1. the gas-phase dissociative electron attachment e⁻ + AlH2(vinyl) → AlH2⁻ + C2H3: B2GP-PLYP-D3(BJ)//ωB97X-D3(BJ) (remark: not checked against measurements) thermochemical threshold energy at 0 K 2.96 eV
2. dissociative ionization of gas-phase CBrI by electron impact to give CBr⁺ + I + 2e⁻: ωB97M-V//ωB97X-D3(BJ) thermochemical threshold energy at 0 K 10.60 eV
3. the gas-phase dissociative ionization e⁻ + CFBrI → CFI⁺ + Br + 2 e⁻: CCSD(T)//ωB97X-D3(BJ) (remark: not checked against measurements) thermochemical threshold energy at 0 K 11.28 eV
4. gas-phase EI fragmentation pathway IrO2F + e⁻ → IrOF + O⁺ + 2e⁻: r²SCAN-D4//ωB97X-D3(BJ) (remark: not checked against measurements) thermochemical threshold energy at 0 K 18.46 eV
5. gas-phase ion-pair dissociation e⁻ + BH3(NH3) → BH2(NH3)⁺ + H⁻ + e⁻: B2GP-PLYP-D3(BJ)//ωB97X-D3(BJ) (remark: not checked against measurements) thermochemical threshold energy at 0 K 9.30 eV
6. gas-phase dissociative ionization e⁻ + Sb(OEt)2 → Sb(OEt) + OEt⁺ (rearranged) + 2 e⁻: PBE0-D3(BJ)//ωB97X-D3(BJ) (remark: not checked against measurements) thermochemical threshold energy at 0 K 9.08 eV
7. gas-phase reaction e + SiF → Si⁺ + F + 2e: PBE0-D3(BJ)//ωB97X-D3(BJ) (remark: not checked against measurements) thermochemical threshold energy at 0 K 14.14 eV
8. dissociative (e, 2e) ionisation of an isolated Cu(allyl) molecule into allyl⁺ and atomic copper: ωB97M-V//ωB97X-D3(BJ) (remark: not checked against measurements) thermochemical threshold energy at 0 K 9.81 eV
9. gas-phase dissociative electron attachment e⁻ + InMeF2 → InMeF + F⁻: r²SCAN-D4//ωB97X-D3(BJ) (remark: not checked against measurements) thermochemical threshold energy at 0 K 1.41 eV
10. gas-phase dissociative electron attachment e⁻ + MoO2Cl(NMe2) → MoO2Cl⁻ + NMe2: r²SCAN-D4//ωB97X-D3(BJ) (remark: not checked against measurements; a ground state's spin is unsure) thermochemical threshold energy at 0 K 1.30 eV
11. gas-phase dissociative electron attachment e⁻ + GaMe(OMe)2 → Ga(OMe)2⁻ + CH3: ωB97M-V//ωB97X-D3(BJ) (remark: not checked against measurements) thermochemical threshold energy at 0 K 1.00 eV
12. gas-phase dissociative electron attachment e⁻ + i-C3F7CN → CF3CFCN + CF3⁻, parent molecule: heptafluoroisobutyronitrile: B2GP-PLYP-D3(BJ)//ωB97X-D3(BJ) (remark: not checked against measurements) thermochemical threshold energy at 0 K 1.72 eV